Computed values

amorphous HfO2 surface with an OH density of 6.7 nm⁻² and chemisorbed O-Ru(C6H6)(chd·H)* formed when Ru(C6H6)(chd) reacts at O-H* with H transferred to the chd ligand, reaction Ru(C6H6)(chd·H)* + H2 → RuH(C6H6)* + chd·H2, 1.19 nm² supercell by HSE06-D3(BJ)//r2SCAN+rVV10 (remark: not checked against measurements; one patch of a glass that a learned potential made) => annealed-surface reaction energy, separated reactants to separated products -0.34 eV
TiN(100) (clean surface), reaction 2 PC4H10O3* → PC4H10O2* + PC4H9O3* + HO* at a full inhibitor layer of butylphosphonic acid (bound by BuPO3H2 → PC4H10O3* + ½ H2; 5.6 per nm²), 1.78 nm² supercell by RPBE//r2SCAN+rVV10 (remark: r2SCAN+rVV10 missed its lab check on layers' densities and losses) => activation barrier 2.95 eV